First-principles data

harmonic transition-state theory on optB88-vdW//rev-vdW-DF2 run on reaction Ru(acac)2(CO)2* + O* → Ru(acac)2(CO)* + CO2* on Ru(0001) precovered with 7.5 O per nm², 1.59 nm² cell, acac: acetylacetonate (remark: the same calculation in rev-vdW-DF2 missed its lab check on clean surfaces' barriers; only an estimate, as no saddle converged; may be too fast, as any rise to the separated fragments isn't counted) finished: log10 of the site-normalized forward rate constant in s⁻¹ at unit coverages, 200 °C = -6.1, log10 of the site-normalized forward rate constant in s⁻¹ at unit coverages, 300 °C = -2.8, log10 of the site-normalized forward rate constant in s⁻¹ at unit coverages, 400 °C = -0.5
r²SCAN run on Ti2AlN (P63/mmc), MAX phase, [0001] uniaxial tension, transverse stresses relaxed finished: volumetric strain at a tensile strain of 1% = 0.6 %, volumetric strain at a tensile strain of 2.5% = 1.4 %, volumetric strain at a tensile strain of 5% = 3.1 %, volumetric strain at a tensile strain of 7.5% = 4.8 %, volumetric strain at a tensile strain of 10% = 6.7 %, volumetric strain at a tensile strain of 12.5% = 8.7 %
r2SCAN (VASP) run on indium monoarsenide (F-43m), Cu interstitial at the (111) intrinsic stacking fault, charge q = +1, vs. its ground-state bulk site on the polar fault's lower-energy side (remark: not checked against measurements; uncertain by about 0.005 eV from the potential step across the fault) finished: site energy at 1.8 Å from the fault center toward the cation face, next to 3 As and 3 In = 0.036 eV
r²SCAN run on alpha-Al2O3 (R-3c), Sc on Al's site, charge -1, 1 unpaired electron finished: d(Sc–O) for the 3 closest O atoms = 2.04 angstrom, Sc–O bond-stretching force constant (3 nearest O neighbours) = 8.6 eV/Å², Sc–O distance (4th to 6th nearest O atoms) = 2.20 angstrom, Sc–O stretching force constant for the 4th to 6th nearest O atoms = 5.4 eV/Å²
r2SCAN+rVV10 run on zinc- and hafnium-codoped wurtzite AlN, with 16.7% and 16.7% of cation sites occupied, respectively, (0001) thin film, in-plane biaxial strain +2%, one Al32Zn8Hf8N48 quasirandom supercell, homogeneous ferroelectric switching along the path through the planar h-BN-like configuration finished: V/N_cation at the transition state = 20.92 Å³, transition-state c/a ratio = 1.372, theoretical energy gap (at the transition state) = 1.14 eV
HSE06-D3(BJ)//r2SCAN+rVV10 run on 2×1-reconstructed Si(001) with all other surface sites terminated by H, reaction F* + H* → HF(g) (recombinative desorption) at facing atoms of two dimer rows (Si-F and Si-H), cell area 2.36 nm² (remark: r2SCAN+rVV10 missed its lab check on barriers) finished: activation energy = 3.28 eV, E(TS) − E(adsorbed products) = 0.09 eV, overall ΔE‡ including the desorption step (greatest rise from any state to any that follows it) = 3.28 eV
r2SCAN+rVV10 with HSE06 band edges run on ordered Mg0.75Cd0.25Te (P-43m), Cr dopant on a Cd site (CrCd), ordered alloy, at the chemical-potential limit that minimizes the defect formation energy, μ_Cr = 0 eV and μ_Cd = -0.23 eV referenced to the elements (remark: not checked against measurements) finished: formation energy at the VBM for charge state +2 = 0.37 eV, formation energy at the VBM for charge state +1 = 0.33 eV, formation energy at the VBM for charge state 0 = 0.99 eV, formation energy at the VBM for charge state -1 = 2.84 eV, formation energy for EF in the middle of the band gap = 0.99 eV
r²SCAN run on wurtzite beryllium monoxide (P63mc), La dopant on a Be site (LaBe), in the q = +1 charge state finished: d(La–O) for the 4 closest O atoms = 2.14 angstrom, La–O bond-stretching force constant (4 nearest O neighbours) = 14.5 eV/Å²
HSE06 run on rutile titanium(IV) oxide (P42/mnm), Al-F pair (AlTi–FO), charge +1, spin 1/2, about C1 symmetry, nucleus: F with 1 Al at 1.92 Å and 2 Ti at 2.16 to 2.21 Å, part of the defect, 2.78 Å from the atom with the most spin finished: local spin population from Voronoi analysis = -0.001 electrons, p-projected spin magnetization within the atom's PAW sphere = -0.001 electrons
PBE0-D3(BJ)//ωB97X-D3(BJ) run on gas-phase ligand exchange Ru(CH2CHCH2)2(cod) + SiH3N(CH3)2 → Ru(CH2CHCH2)(N(CH3)2)(cod) + SiH3CH2CHCH2, cod: 1,5-cyclooctadiene (remark: not checked against measurements) finished: ΔHr(T = 298 K) = 139.3 kJ mol⁻¹
binary-encounter-Bethe (BEB) theory on G0W0 levels//ωB97X-D3(BJ) run on gaseous Mo(C4H6), name: (butadiene)molybdenum (remark: not checked against measurements; a ground state's spin is unsure) finished: total electron ionization (EI) cross-section maximum = 20.1 Å², incident electron energy at maximum ionization cross section = 63 eV
r2SCAN+rVV10 with HSE06 band edges run on 2H-molybdenum(IV) telluride, Al interstitial (Al(i)), dopant-favourable growth limit, μ_Al − μ_Al(elemental) = -0.78 eV (remark: a lower state may be missing; not checked against measurements) finished: formation energy at the VBM for charge state 0 = 2.57 eV, formation energy at the VBM for charge state -1 = 3.14 eV
r2SCAN molecular dynamics run on initially bare TiN(100), then modified (N replaced by O: 8.4 per nm²), recoil ejection of TiO from the surface, kick along the outward normal to the group TiO as a whole with ligands that it shared with its neighbours, which has 2 Ti-N, 2 Ti-O and 4 O-Ti bonds to the surface and whose Ti lies 0.36 Å below the highest atom, 0.71 nm² cell at 0 K, one trajectory after a recoil of 10.32 eV finished: TiO center-of-mass kinetic energy along the surface normal at 110.12 fs = 0.76 eV, TiO center-of-mass kinetic energy along the surface normal at 149.42 fs = 0.43 eV, TiO center-of-mass kinetic energy along the surface normal at 197.08 fs = 0.31 eV
HSE06 run on monoclinic diarsenic triselenide (P21/c), Bi dopant on a Se site (BiSe), Wyckoff position 4e, coordinated by 2 As at 2.45 Å on average (remark: spin-orbit coupling matters here, and is left out; not checked against measurements) finished: E(0/+) - E_VBM = 0.63 eV, donor ionization energy (0/+) = 1.41 eV, acceptor ionization energy (−/0) = 1.16 eV, E_CBM - E(−/0) = 0.88 eV
harmonic transition-state theory on optB88-vdW//rev-vdW-DF2 run on elementary step TiCl4* → TiCl3* + Cl* on the Al termination of Al3Ti(110) at 17.9 nm⁻² Ti precoverage, supercell area of 1.4 nm² (remark: the same calculation in rev-vdW-DF2 missed its lab check on clean surfaces' barriers; the surface itself rearranges; may be too fast, as any rise to the separated fragments isn't counted) finished: base-10 logarithm of the reactive sticking coefficient at 300 °C = 0.0
HSE06 on r2SCAN+rVV10 geometries run on V_O at the 180° domain wall parallel to (100) in the polar orthorhombic Pca2₁ phase of HfO2, tetragonal motif maintained across the boundary, polar layers not offset, defect with charge +1 at (0.25, 0.75, 0.25) in the paraelectric parent cell, O site in 3-fold coordination, 51 Å² of boundary per defect, boundary motion via O ions shifting inside their own cation tetrahedra (remark: not checked against measurements; depends on the cell's width) finished: barrier to domain-wall motion in the defect-free reference, same wall area = 0.337 eV